Calculations on Mn4LiO8 (space group P212121) with r2SCAN+U yield a magnetic moment per atom of 0.00 Bohr magnetons per atom.

Calculations on Th2AsTe2 (space group P-3m1) with r2SCAN+rVV10 yield a magnetic moment per atom of 0.00 Bohr magnetons per atom.

With DFT (r2SCAN), we obtain for AlPtZr4 (space group I422) a magnetic moment per atom of 0.00 Bohr magnetons per atom.

With r2SCANh, we obtain for Zn32O16TeS15 (space group I-4) a magnetic moment per atom of 0.00 Bohr magnetons per atom.

Calculations on Mn8Y7SbTe8O48 (space group P-1) with hybrid DFT (HSE06) (remark: the magnetic order is undecided) yield a magnetic moment per atom of 0.00 Bohr magnetons per atom.

Calculations on In2Ni2La (space group I4/mmm) with r2SCAN+rVV10 yield a magnetic moment per atom of 0.00 Bohr magnetons per atom.

Calculations on Cr2Rh3 (space group I4/mmm) with r2SCAN+rVV10 yield a magnetic moment per atom of 0.00 Bohr magnetons per atom.

Calculations on Zr3N2 (space group R-3m) with DFT (r2SCAN) yield a magnetic moment per atom of 0.00 Bohr magnetons per atom.

With r2SCAN+rVV10, we obtain for CoNbSi (space group Pnma) a magnetic moment per atom of 0.00 Bohr magnetons per atom.

Calculations on AlIr2Y2 (space group Immm) with DFT (LDA) yield a magnetic moment per atom of 0.00 Bohr magnetons per atom.

Calculations on Nb3S2 (space group I4/mmm) with rev-vdW-DF2 yield a magnetic moment per atom of 0.00 Bohr magnetons per atom.

With DFT (r2SCAN), we obtain for In2Ni21P6 (space group Fm-3m) a magnetic moment per atom of 0.00 Bohr magnetons per atom.